scission of surface-bound CH$_3$OH into surface-bound CH$_3$ and OH on Mo(110) predosed with Cl to 8.9 atoms/nm², 1.12 nm² cell by optB88-vdW//rev-vdW-DF2 (remark: the same calculation in rev-vdW-DF2 missed its lab check on clean surfaces' barriers; the layer rearranges into a higher form than its reference, and a lower one may exist) → reaction barrier measured from the adsorbed reactant 1.60 eV, activation barrier for the back reaction starting from separately adsorbed products 1.84 eV, TS energy vs. gas-phase reactant 1.34 eV
the reaction Al(CH3)3Cl* → Al(CH3)3* + Cl* on Ru(0001) by r2SCAN+rVV10//rev-vdW-DF2 (remark: the same calculation in rev-vdW-DF2 missed its lab check; a bond is so stretched that an adsorbate may be little more than its pieces; only an estimate, as no saddle converged) → reaction barrier measured from the adsorbed reactant 0.24 eV
reaction Rh(MeCp)(chd)* → Rh(MeCp)* + chd* on Rh(211), chd: 1,3-cyclohexadiene by optB88-vdW//rev-vdW-DF2 (remark: the same calculation in rev-vdW-DF2 missed its lab check; an adsorbate's ring lies on the surface, and has nearly left its metal; DFT didn't follow the whole path) → reaction barrier measured from the adsorbed reactant 0.06 eV
the reaction Ir(EtCp)(chd)* → Ir(cyclo[C(CHCH3)CHCHCHCH])(chd)* + H* on Ir(211) precovered with 5.5 H per nm², 1.82 nm² cell, chd: 1,3-cyclohexadiene by RPBE//rev-vdW-DF2 (remark: an adsorbate's ring lies on the surface, and has nearly left its metal) → reaction barrier measured from the adsorbed reactant 0.90 eV